* SnIrRuMg (space group F-43m): PBEsol volume 15.4 Å³/atom
* PtCa2O4(100) (space group Pbam), 11.4 Å slab: SCAN+rVV10 (remark: doubtful: it includes the strain energy of another functional's geometry) surface energy 2.21 J/m2
* Ni3PdCo3(100) (space group I4mm), 6.3 Å slab: WC density of states within about 0.2 eV of the Fermi level 1.294 states/eV per atom, spin polarisation near the Fermi level -75.83 %, largest spin moment on one atom 1.958 μB
* Al4Ag3CuCo2 (space group Amm2): SevenNet-0 (machine-learned potential) energy of formation 0.14 eV/atom
* NiRb2Sb2(100) (space group Cmcm), 11.0 Å slab: PBEsol surface energy 0.26 J/m2
* PtVNb14 (space group P4/mmm), Mo replacing Nb (site 1 of 5), on 1 of 28 sublattice sites: HSE12s density of states within about 0.4 eV of the Fermi level 0.908 states/eV per atom
* Mg2C3 (magnesium sesquicarbide) (space group C2/m), B replacing C (5-fold site), on 1 of 36 sublattice sites: r2SCAN substitution energy 1.47 eV
* A15 Nb3Sn (space group Pm-3n), Ag substituting for Nb, 1 in 24: r2SCAN lattice constant a 5.302 Å, mean distance from the doped site to its 14 nearest neighbours 3.120 Å, change in volume per atom -0.103 %
* MoK3O3F3 (space group R3): HSE06 computed widest gap near the Fermi level 5.729 eV, computed gap between filled and empty levels 5.729 eV
* SbP (antimony phosphide) (space group P-1), sheet, 1L: r2SCAN density of states within about 0.2 eV of the Fermi level 0.115 states/eV per atom
* MnCO3 (manganese carbonate) (space group P2/c), (001) surface, 11.6 Å slab: HSE06 (remark: not the ground state) electron affinity 2.16 eV
* ZnRh2Y3Mg3(10-10) (space group P-62m), 19.2 Å slab: HSE06 density of states within about 0.2 eV of the Fermi level 0.551 states/eV per atom
* hexagonal lithium peroxide (space group P6_3/mmc), Cu replacing Li (site 2 of 2), Cu doping level: 25%: LDA net spin moment of the cell 0.000 μB, largest spin moment on one atom 0.000 μB
* rocksalt scandium monoselenide (space group Fm-3m): rMS-RPBEl computed band gap 0.00 eV
* tetragonal cesium superoxide, neutral N interstitial, 24-atom host supercell: r2SCAN density of states within about 0.4 eV of the Fermi level 1.235 states/eV per atom
* BiPd3Hf3Sb2 (space group P-62m): PBEsol computed band gap 0.00 eV
* Sn2Ca5Sb (space group I4/mcm), neutral Sn on the Ca site (9-fold site), 32-atom host supercell: HSE06 density of states within about 0.4 eV of the Fermi level 0.245 states/eV per atom
* ZnTe (zinc telluride) (space group P6_422), Ta replacing Zn, on 1 of 12 sublattice sites: r2SCAN substitution energy 2.37 eV
* Bi3Se4 (space group R-3m), Al replacing Bi (site 2 of 2), on 1 of 12 sublattice sites: vdW-DF2 (remark: doubtful: it includes the strain energy of another functional's geometry) substitution energy -0.35 eV
* Ni4LaSi2(101) (space group I4/mcm), 10.3 Å slab: PBEsol density of states within about 0.2 eV of the Fermi level 0.707 states/eV per atom
* RuY3Ba(001) (space group Pmma), 13.3 Å slab: BLYP (remark: doubtful: it includes the strain energy of another functional's geometry) surface energy 0.54 J/m2
* Ir5Pt (space group P4/mmm), (110) surface, 7.7 Å film: r2SCAN+SOC (remark: doubtful: it includes the strain energy of another functional's geometry) surface energy 2.92 J/m2
* Al4GaB3N8 (space group Cm), neutral Al vacancy defect (site 3 of 4), 48-atom supercell, referenced to the pure elements: r2SCAN defect formation energy 8.60 eV
* Zn3Au6Sr2 (space group R-3c), neutral Sr vacancy defect, 44-atom host supercell: HSE06 density of states within about 0.4 eV of the Fermi level 0.303 states/eV per atom
* In2Hf(001) (space group I4_1/amd), 6.7 Å slab: MS-B86bl (remark: doubtful: it includes the strain energy of another functional's geometry) surface energy 1.22 J/m2
* ordered In0.5Al0.5Se(001) (space group C2/c), 17.2 Å slab: HSE06 mean distance to the nearest neighbour 2.528 Å, distance between the film's outermost nuclei 16.12 Å, shortest distance between two atoms 2.271 Å
* Nb2WRuO8 (space group Cmmm), (010) surface, 3.4 Å film: vdW-DF3-opt2 (remark: doubtful: a missing or small moment may come from starting with too little spin, or none) computed band gap 0.00 eV
* Ca2RuH6 (space group Fm-3m), (111) surface, 12.3 Å film: PBEsol electron affinity 1.60 eV
* PtTa (space group P4/nmm): MACE-MPA-0 (machine-learned potential) elastic constant C44 105.6 GPa, Poisson's ratio (Hill average) 0.342
* ordered Zr0.5Ti0.5Ge0.5Si1.5 (space group C222_1), neutral Si vacancy defect (14-fold site), 36-atom supercell, referenced to the pure elements: PET-OMat-S (machine-learned potential) defect formation energy 1.97 eV
* ordered MoS0.5Se1.25Te0.25 (space group Pm), neutral Te on the Mo site (next to 2 S, 3 Se and 1 Te), 24-atom host supercell: RS-DDH computed widest gap near the Fermi level 0.353 eV, computed gap between filled and empty levels 0.353 eV
* Ga3RhSr(100) (space group I4mm), 13.0 Å slab: mBEEF work function 3.64 eV